Computed values

At the GGA-PBEsol level, Li substituting for Si (site 4 of 8) in 24R-SiC (R3m) (12.5% Li) shows a computed gap between filled and empty levels of 0.000 eV.
At the GGA-PBEsol level, Hf2MnRh (Fm-3m) shows a density of states within about 0.2 eV of the Fermi level of 0.408 states/eV per atom and a mean Fermi velocity of 3.386 10⁵ m/s.